DFT results

Formula & Symmetry & System & measured & Theory & Remark & Result \\
\hline
La$_{3}$AsO$_{6}$ & R$\bar{3}$ & - & - & SevenNet-l3i5 (machine-learned potential) & - & G$_{VRH}$ 33.28 GPa; VRH-averaged elastic modulus E 90.29 GPa; elastic tensor component C$_{11}$ 174.2 GPa; elastic tensor component C$_{12}$ 89.18 GPa; elastic tensor component C$_{13}$ 87.18 GPa; elastic tensor component C$_{33}$ 106.7 GPa \\
InB3N4 & Cm & -0.5% biaxial strain in the (001) plane & - & DFT-HSE06 & - & calculated bandgap 1.8 eV \\
TiNbWAl & P4mm & P = 2.5 GPa & - & DFT-HSE06 & - & N(E) within ~0.2 eV of E$_{F}$ 0.379 states/eV per atom; average electron speed at the Fermi level 3.073 10⁵ m/s \\
Sc$_{2}$AuO$_{2}$ & I4/mmm & - & - & r2SCAN+rVV10 & - & N(E) within ~0.2 eV of E$_{F}$ 0.154 states/eV per atom \\
Ni$_{2}$In & Fd$\bar{3}$m & - & - & DFT-r2SCAN & - & formation enthalpy 0.0 eV/atom \\
SrMg2Sb2 & I4/mmm & - & - & PBEsol+D3(BJ) & - & calculated bandgap 0.0 eV \\
Hg$_{6}$ZnS$_{2}$Se$_{5}$ & R3m & - & - & Stillinger-Weber (force field) & - & G$_{VRH}$ 21.04 GPa; VRH-averaged elastic modulus E 56.32 GPa; elastic tensor component C$_{11}$ 91.74 GPa; elastic tensor component C$_{12}$ 45.29 GPa; elastic tensor component C$_{13}$ 40.19 GPa; elastic tensor component C$_{33}$ 88.56 GPa \\
Ti$_{2}$TaRh & P4/mmm & - & - & DFT-HSE06 & - & formation enthalpy -0.5 eV/atom \\
Mg$_{2}$ZnO$_{3}$ & P4/nmm & - & - & DFT-PBEsol & - & lowest zone-centre optic mode frequency (negative when imaginary) 112.2 1/cm; mean phonon thermal conductivity κ$_{ph}$ at a temperature of 300 K 13.64 W/(m K); lattice thermal conductivity κ$_{⊥}$ (normal to c) at 300 K 15.74 W/(m K); lattice thermal conductivity κ$_{L}$ along c at 300 K 9.452 W/(m K); average lattice thermal conductivity of the isotopically pure crystal at 300 K 14.01 W/(m K) \\
IrNi$_{2}$InB & P4/mmm & - & - & DFT-HSE06 & - & N(E) within ~0.2 eV of E$_{F}$ 0.362 states/eV per atom \\
LuNi$_{4}$Al & F$\bar{4}$3m & - & - & rMS-RPBEl & - & formation enthalpy -0.5 eV/atom \\
Au$_{2}$Sn & I4/mmm & - & - & DFT-HSE06 & - & calculated bandgap 0.0 eV \\
SiC & Imm2 & +2.25% biaxial strain in the (010) plane, other dimensions held & unstrained SiC (cubic, F-43m): smallest direct gap = 6.0 eV (300 K) & DFT-PBEsol & - & calculated direct gap E$_{g}$,dir 1.582 eV \\
BaYPd$_{2}$P$_{2}$ & P$\bar{3}$m1 & - & - & DFT-PBEsol & - & resistivity ρ at 300 K 22 μΩ-cm \\
ScNi$_{5}$ & F$\bar{4}$3m & (111) plane strained biaxially by +1.6% & - & DFT-PBEsol & without LO-TO splitting & highest Γ-point phonon frequency 399 1/cm \\
sodium tetraiodoaluminate & I$\bar{4}$ & fixed CuAlI$_{4}$ cell & - & DFT-PBEsol & without LO-TO splitting & highest Γ-point phonon frequency 344 1/cm \\